DFT results

PBEsol run on TaFeNi2 [P4/mmm] finished: unit cell dimension a = 3.558 angstrom, lattice parameter c = 3.744 angstrom, ρ = 12.41 g/cm3, mean NN distance = 2.516 angstrom
r2SCAN run on BiGa2AlN4 (bismuth gallium aluminum nitride) [Ama2, No. 40] finished: hole effective mass (harmonic mean over directions) = 0.895 mₑ, total-energy difference E − E(ordered I-4) = 1.672 meV/atom
PBEsol run on Cu-Ni-Al compound CuNiAl [P3m1, No. 156] finished: lowest zone-centre optic mode frequency (negative when imaginary) = 72.34 cm⁻¹
HSE06 run on BaCuNiF6 (barium copper nickel fluoride) [C2, No. 5] finished: strong-absorption edge at α = 10 × 10⁴ cm⁻¹ = 7.717 eV, reflectivity R(λ = 589 nm) = 3.305 %, refractive index n (λ = 589 nm) = 1.444, extinction coefficient at 589 nm = 0.000, refractive index n (λ = 193 nm) = 1.533, extinction coefficient at 193 nm = 0.004
rSCAN run on CaTlO6I [P312, No. 149] finished: cell volume per atom = 14.1 Å^3/atom
WC run on AgMnS2 (silver manganese sulfide) [P63/mmc, No. 194] finished: reflectivity R(λ = 589 nm) = 38.45 %, refractive index n (λ = 589 nm) = 3.155, extinction coefficient at 589 nm = 1.800, refractive index n (λ = 193 nm) = 1.402, extinction coefficient at 193 nm = 1.384
LDA run on YAs [Pm-3m], on the lattice of YSb (remark: doubtful) finished: Fermi-surface average of vF = 3.656 10⁵ m/s
PBEsol run on Cu2MnSbS4 [Fmm2, No. 42], uud spin arrangement finished: mean NN distance = 2.315 angstrom
PBEsol run on Hf-Al compound Hf3Al [Pm-3n, No. 223] finished: B0 = 115 GPa
OFR2 run on La4AgS7 (lanthanum silver sulfide) [C2/m, No. 12], +2.4% (010) biaxial strain (remark: doubtful: a missing or small moment may come from starting with too little spin, or none) finished: calculated Eg = 0.00 eV
r2SCAN+D3(BJ) run on C14H10N4O4 [P-1, No. 2], uniaxial strain ε = -1.6% along [100] finished: conduction-band effective mass = 3.49 mₑ
r2SCAN run on Sn2Hg2SeTe3 [R-3m, No. 166] finished: D(E) averaged from about 0.2 eV below to about 0.2 eV above EF = 0.329 states/eV per atom